First-principles data

We ran r2SCANh on CdHgSeTe (P3m1) and found that its calculated E$_{gap}$ is 0.3 eV.